crystal & symmetry & method & calculated band gap [eV] \\
\hline
Cd2SeS & R3m & HSE06+D3 & 1.71 \\
ZrSr₂O₄ & No. 138 & an optimally tuned hybrid with spin-orbit coupling & 5.73 \\
MoTi₅N₆ & No. 12 & r²SCAN & 0.00 \\
AlZnAsSe & No. 160 & G0W0 with spin-orbit coupling & 2.67 \\